1. Mo₈Ti in I4/mmm: rev-vdW-DF2 DOS near EF (about ±0.2 eV) 0.542 states/eV per atom